First-principles data

rutile tin dioxide, Ta replacing Sn (TaSn), most favourable atomic arrangement for each defect charge
functional: r2SCAN
remark: not checked against measurements
lowest principal elastic dipole moment at charge +1 and E_F = E_v (positive sign: defect expands the lattice): -5.2 eV
P_2 (principal elastic dipole components ordered P_1 ≤ P_2 ≤ P_3, positive = expansive), q = +1, E_F = E_VBM: -3.8 eV
largest principal value of the elastic dipole tensor in charge state +1 with the Fermi level at the VBM (positive for lattice expansion): -0.8 eV